Hf2N4VZr [P-6m2, #187], lattice parameters set to Hf2ZrTiN4 values by TM → density of states N(E) averaged over approximately EF ± 0.2 eV 0.581 states/eV per atom